Diffusion of interstitial indium in ordered Hf0.5Zr0.5O2 (ordered ferroelectric, q = +1) was studied in RPA+ on r²SCAN's orbitals (remark: this method missed its lab check), where its migration barrier (along [1 0 0]) equals 1.43 eV.